DFT results

r2SCAN+rVV10 run on K4Ti9Sb6Te6 [Pm] finished: D_calc = 5.11 g cm⁻³, formation energy with respect to competing phases = 93 meV per atom, energy of cohesion = 3.93 eV/atom, electronic density of states at the Fermi level N(EF) = 0.30 per eV per atom
r2SCAN+rVV10 run on Mg3Ge2O5(OH)4 [P31m] finished: theoretical bandgap = 3.5 eV
r²SCAN run on PbGeS4 [P21/c], (010) slab finished: surface energy = 0.0 J/m²
B3LYP run on Rh16(BSO2)(BO3)15 [P1] finished: theoretical bandgap = 2.5 eV
r2SCAN+rVV10 run on NbSeS2 [P-1] finished: shear modulus of elasticity = 27 GPa, E-modulus = 67 GPa
the study of a defect (r2SCAN+rVV10, against HSE06's band edges, with one trapped carrier's self-interaction removed) run on Bi3SeBr7 [P3m1], substitutional lead on the bismuth site finished: energy of formation of the defect with the Fermi energy at the gap centre, in the growth limit that favours it = 0.91 eV
r²SCAN run on Ta3WCo8BeGa3 [Pm-3m] finished: mean atomic volume = 13 Å³/atom
HSE06 run on BaLu2O4 [Cmcm] finished: net magnetic moment μ = 0.0 μB/atom
r²SCAN run on Li2Sn2Te3 [R-3m] finished: net magnetic moment μ = 0.0 μB/atom
r²SCAN run on Ti2ZnO [Cmcm] (remark: the magnetic order is undecided) finished: largest atom-resolved magnetic moment = 0.38 Bohr magnetons, saturation magnetic polarisation Js = 0.00 T, magnitude of the spin polarisation P at the Fermi energy = 0.00 %, energetic preference for ferromagnetism over the lowest-lying alternative ordering = -3 meV per magnetic atom
r2SCAN+rVV10 run on Zr8TiNbZn2Sb4 [P42/mcm] finished: ΔEf = -0.7 eV/atom
r²SCAN run on LiTiW3Si8N16 [P-6m2] finished: ΔEf = -1.1 eV/atom
r²SCAN run on Zr5MoN6 [C2/m], (10-1) surface (remark: on (10−1), O next to Zr, H to N) finished: r2SCAN dissociative adsorption energy of H2O (adjacent fragments) = -1.31 eV
r²SCAN run on Zr4Mn3Fe3Si2 [P-6m2] finished: stabilization energy of the lowest collinear or noncollinear state relative to the ferromagnet = 45 meV per magnetic atom
r²SCAN run on HeNi4P12 [Im-3] finished: net magnetic moment μ = 0.0 μB/atom
PBE0 run on BaSi4O9 [C2/m] finished: net magnetic moment μ = 0.0 μB/atom
HSE06, as a correction to r2SCAN+rVV10 run on PuB6O12 [R-3], (0001) surface finished: ionization energy I from DFT-HSE06 = 8.51 eV, HSE06 electron affinity of the most stable surface = 6.05 eV
HSE06 run on Th2B2O7 [P-1] finished: net magnetic moment μ = 0.0 μB/atom
r2SCAN+rVV10 run on In2SnS4 [Pnma], (100) slab finished: surface energy = 0.5 J/m²
r2SCAN+rVV10 run on Ca2O(O2) [P2/c], (012) surface (remark: perhaps lowered by a distortion) finished: surface energy = 0.7 J/m²
r2SCAN+rVV10 run on Li8Cd2As2Se3 [R-3m] finished: ΔEf = -1.1 eV/atom
r²SCAN run on Bi2TeO6 [P42/mnm] finished: mean atomic volume = 15 Å³/atom
r²SCAN run on La7Ti8Sb8AsO48 [P1], (001) slab (remark: may be polar) finished: surface energy = 1.3 J/m²
r2SCAN+D4 run on TiMo6S14Br12 [R-3m] finished: D_calc = 3.86 g cm⁻³, formation energy with respect to competing phases = 12 meV per atom
a search for hops corrected in HSE06 (with a learned potential, which alone relaxed some or all structures) run on Cr3BO6 [Pnma], ion: O, by: vacancy, directions: 1 (remark: here with no correction for the supercell's size) finished: HSE06 migration energy for vacancy-mediated O diffusion along the most favorable pathway = 1.77 eV
PBEsol run on HfNi2Cu4Ga6 [Immm] finished: net magnetic moment μ = 0.0 μB/atom
r²SCAN run on Ti2AlC [R-3m] finished: net magnetic moment μ = 0.0 μB/atom
r²SCAN run on AgTa4S8 [P63/mmc] finished: mean linear thermal expansion coefficient at 300 K within the full quasi-harmonic approximation (r2SCAN) = 19.4 ×10⁻⁶ K⁻¹, percentage of the positive CTE contribution offset by negative-Grüneisen modes at 300 K (r2SCAN) = 0.00 %, r²SCAN coefficient of thermal expansion along the direction of lowest expansion at 300 K = 5.9 ×10⁻⁶ K⁻¹, highest linear thermal expansivity over all directions at 300 K from r2SCAN = 36.5 ×10⁻⁶ K⁻¹
r²SCAN run on CuTi3N2 [P63/mmc] finished: net magnetic moment μ = 0.0 μB/atom
HSE06 run on Be8Se3S5 [P-4] finished: mean atomic volume = 15 Å³/atom
r²SCAN run on GeV2O5 [Cmcm], (110) slab finished: surface energy = 0.9 J/m²
r2SCAN+rVV10 run on CuAlSi2N4 [I-4] finished: ΔEf = -1.1 eV/atom